DFT results

r2SCAN ΔSCF on r2SCAN+rVV10 geometries gives an I atom (bonded to Ti, and to 2 Ir of the surface; one of 2 alike) of intact adsorbed TiI4 on clean (111) surface of iridium (adsorbed at an areal density of 0.98/nm²) (remark: its lab check passed, but had no case like this; partly dissociated, with a bond stretched by over 18%; at best metastable, as a reacted form is lower) a binding energy of the I 3d5/2 photoemission line (zero at the Fermi level, calibrated using one measured line) of 619.66 eV.
r2SCAN ΔSCF on r2SCAN+rVV10 geometries predicts that an I atom (in I3Ti; bonded to Ti, and to Co and Si of the surface) of reacted TiI4 (split into I3Ti (on Co and Si) and I (on Co and Si)) on Si-terminated bare CoSi2(111) surface (outermost trilayer Si-Co-Si) (adsorbed at an areal density of 0.91/nm²) (remark: its lab check passed, but had no case like this; other products may be lower) has a binding energy of the I 3d5/2 photoemission line (zero at the Fermi level, calibrated using one measured line) of 619.58 eV.
r2SCAN ΔSCF on r2SCAN+rVV10 geometries predicts that an I atom (bonded to Ti, and to Al of the surface; I-Ti 2.88 Å, I-surface Al 2.61 Å) of intact adsorbed TiI4 on bare, unpassivated (0001) surface of the α polymorph of Al2O3 (adsorbed at an areal density of 0.73/nm²) (remark: its lab check passed, but had no case like this; partly dissociated, with a bond stretched by over 18%; at best metastable, as a reacted form is lower) has a BE(I 3d5/2) relative to E_vac of the surface prior to adsorption (single-line experimental calibration) of 625.11 eV.
PBEsol ΔSCF on r2SCAN+rVV10 geometries predicts that an I atom (bonded to Si) of intact adsorbed SiI4 on bare NiSi (010) substrate (Pnma axes, b < a, c) (adsorbed at an areal density of 0.89/nm²) (remark: its lab check passed, but had no case like this; the thin slab distorts; the surface is metastable, as it has a lower form; partly dissociated, with a bond stretched by over 18%; at best metastable, as a reacted form is lower; a charge-transfer final state, so the main line may lie higher) has a binding energy of the I 3d5/2 photoemission line (zero at the Fermi level, calibrated using one measured line) of 619.70 eV.